Computed values

compound  symmetry  system  method  remark  vertical emission energy if radiative (electron capture at charge +1) [eV]  vertical photoionization energy (electron release from charge 0) [eV]  vertical emission energy if radiative (hole capture at charge 0) [eV]  vertical photoionization energy (hole release from charge +1) [eV]
o-hafnium(IV) oxide  Pca21, no. 29  Ta on the Hf site, total spin moment of 0 μB in the +1 charge state and 1 μB in the 0 charge state  hybrid DFT (HSE06)  such energies were too low in their lab check  0.52  2.34  3.75  5.56